DFT results

| Compound | Symmetry | Functional | Bulk modulus B0 [GPa] |
|---|---|---|---|
| RuSe2 | Pnnm | PBE+D3(BJ) | 144 |